Simulation summary

Within harmonic transition-state theory on RPBE//rev-vdW-DF2, the reaction Ru(chd)(CO)3* → Ru(CO)3* + chd* on Al-terminated RuAl(100) precovered with 1.9 CH3CH(CH2)CH3 per nm² (1.61 nm² cell, chd: 1,3-cyclohexadiene) (remark: a lower path may have been missed; DFT didn't follow the whole path; may be too fast, as any rise to the separated fragments isn't counted; the reactant is unbound in this method, so this means little) is found to have a log₁₀ of the forward rate constant k$_{f}$ (s⁻¹) at 200 °C of 6.4, a log₁₀ of the forward rate constant k$_{f}$ (s⁻¹) at 300 °C of 7.6 and a log₁₀ of the forward rate constant k$_{f}$ (s⁻¹) at 400 °C of 8.5.
Within harmonic transition-state theory on rev-vdW-DF2, cyclo[C(CH$_{2}$CH$_{3}$)(O)CHCHCHCH](ads) + O(ads) → cyclo[C(CH$_{2}$CH$_{3}$)(O)CHCCHCH](ads) + OH(ads) on Ir(100) (remark: this method missed its lab check on barriers; the barrier may be too low, as DFT didn't follow the whole path) is found to have a log10 of the forward rate coefficient in s⁻¹ per surface site at 200 °C, for unit coverages of the reactants of 0.2, a log10 of the forward rate coefficient in s⁻¹ per surface site at 300 °C, for unit coverages of the reactants of 2.4, a log10 of the forward rate coefficient in s⁻¹ per surface site at 400 °C, for unit coverages of the reactants of 4.0 and a log10 of the reverse reaction rate per site in s⁻¹ at unit coverages and 300 °C of 4.5.
SiHCl$_{3}$* → SiHCl$_{2}$* + Cl* on Ni/Si-terminated NiSi(111) with 1.9 EtCp/nm² preadsorbed (cell cross-section 1.54 nm^2) was studied in harmonic transition-state theory on optB88-vdW//rev-vdW-DF2 (remark: the same calculation in rev-vdW-DF2 missed its lab check on clean surfaces' barriers; the layer rearranges into a higher form than its reference, and a lower one may exist), where its log₁₀ of the forward rate constant k$_{f}$ (s⁻¹) at 200 °C equals 0.9, its log₁₀ of the forward rate constant k$_{f}$ (s⁻¹) at 300 °C equals 2.9, its log₁₀ of the forward rate constant k$_{f}$ (s⁻¹) at 400 °C equals 4.3, its log10 of the reverse reaction rate per site in s⁻¹ at unit coverages and 300 °C equals -9.9 and its log10(s$_{r}$) at 300 °C, with s$_{r}$ the reactive sticking coefficient without blocking by the layer equals -7.3.
Within harmonic transition-state theory on optB88-vdW//rev-vdW-DF2, the dissociation of adsorbed MoCl$_{5}$ into adsorbed MoCl$_{4}$ and Cl on Al-precovered Mo(110) (14.3 Al atoms per nm²) (cell cross-section 1.12 nm^2) (remark: the same calculation in rev-vdW-DF2 missed its lab check on clean surfaces' barriers; it may split as it lands; may be too fast, as any rise to the separated fragments isn't counted) is found to have a log₁₀ of the forward rate constant k$_{f}$ (s⁻¹) at 200 °C of 12.2, a log₁₀ of the forward rate constant k$_{f}$ (s⁻¹) at 300 °C of 12.3 and a log₁₀ of the forward rate constant k$_{f}$ (s⁻¹) at 400 °C of 12.3.